Simulation summary

[r2SCAN+rVV10] CoNb2Se6 in C2/m: principal component of the electric field gradient at the cobalt site = -5.66 ×10²¹ V/m², cobalt electric field gradient (EFG) asymmetry parameter = 0.28, Co quadrupolar coupling magnitude = 57.5 MHz, highest zero-field quadrupole resonance frequency of the Co nuclei = 12.2 MHz, principal component of the electric field gradient at the niobium site = 2.53 ×10²¹ V/m², niobium electric field gradient (EFG) asymmetry parameter = 0.22
[DFT-r2SCAN] NaLi2CuH4 in I-42m: principal component of the electric field gradient at the sodium site = 0.61 ×10²¹ V/m², sodium electric field gradient (EFG) asymmetry parameter = 0.00, Na quadrupolar coupling magnitude = 1.54 MHz, highest zero-field quadrupole resonance frequency of the Na nuclei = 0.769 MHz, principal component of the electric field gradient at the lithium site = 0.103 ×10²¹ V/m², lithium electric field gradient (EFG) asymmetry parameter = 0.00